Calculated properties

When the (001) surface plane of rutile tungsten(IV) oxide (6.8-Å-thick slab) is calculated with GGA-PBE, the work function is 4.06 eV. Experiment gives WO2 (P21/c) a work function of 4.95 eV.
We ran GGA-PBEsol on a neutral nickel-site vacancy (V_Ni) in Al₄Ni [C2/m] (30-site supercell) and found that its mean outward shift of the defect site's first shell of neighbours is 0.012 Å and its largest shift of a host atom is 0.089 Å.
When a (0001) film of AlN (about 15 Å thick, with In for the outermost Al) is calculated with HSE06@PBE, the electron affinity is 2.28 eV.
We ran DFT-LDA on a neutral nitrogen-site vacancy (V_N) in HfN₂Zr [P6̄m2] (36-atom supercell, elemental reference states) (remark: doubtful: it includes the strain energy of another functional's geometry) and found that its defect formation energy is 4.69 eV.
When oxygen-site chlorine (Cl_O) (next to 2 Ge and 1 Si) in GeO₄Si [Cmmm] (1/16 substitution) is calculated with WC (remark: doubtful: it includes the strain energy of another functional's geometry), the substitution energy is 6.99 eV.
When the (110) surface plane of rutile titanium(IV) oxide [P4₂/mnm] (16.2-Å-thick slab) is calculated with rSCAN, the calculated band gap is 2.00 eV. As measured, bulk TiO2 (rutile, P42/mnm) has a band gap of 3.0 eV (direct).
When the (001) surface of Ni2AuSn [Cmcm] (6.4 Å film) is calculated with vdW-DF-cx, the density of states within about 0.2 eV of the Fermi level is 0.655 states/eV per atom.
We ran HSE06@PBE on CSSiZn [R3m] and found that its calculated smallest direct gap is 3.117 eV.